Calculated properties

YZr2Co13C2 (space group P6/mmm)
functional: PBE
ΔEf: -0.14 eV/atom

ordered Cd0.5Hg0.5Se0.5Te0.5 (space group Pmm2)
functional: PET-OMAD-S (machine-learned potential)
ΔEf: -0.30 eV/atom